Calculated properties

Crystal; Symmetry; Method; Remark; net magnetization [μB per atom]
BaZn2N2; I4/mmm, No. 139; r2SCAN+rVV10; -; 0.00
MnAuF5; P-1, No. 2; r2SCAN+U; -; 0.00
barium sulphite; P21/m, No. 11; HSE06; -; 0.00
Mg2FeCoSi2; Pmc21, No. 26; r2SCAN; the magnetic order is undecided; 0.31
BaTi2Se4; P-1; r2SCAN; -; 0.29
Mn2FeTaO6; R-3; r2SCAN; -; 0.00
Li5Pd6In5; R-3m; r2SCAN+rVV10; -; 0.00
Cs2PbZnF6; Fm-3m; PBE0; -; 0.00
plumbous bromide; P63/m, No. 176; r2SCAN; -; 0.00
Eu2Pd4CuAu; P4/mmm; r2SCAN; -; 0.00
TbAlS3; R3m, No. 160; r2SCAN+rVV10; 4f moments left out; 0.00
ZnHfF6; P-31c, No. 163; PBE; -; 0.00